SnHf2C (#160) / r2SCAN (remark: metallic, and in good metals electrons carry most of the heat) / electronic thermal conductivity by Wiedemann Franz at 300 K 53 W/(m K) / bulk over shear modulus 1.50 / longitudinal sound speed 4.86 km/s / transverse sound speed 2.88 km/s / mean sound speed 3.19 km/s / Debye temperature 367 K / minimum lattice thermal conductivity 0.88 W/(m K)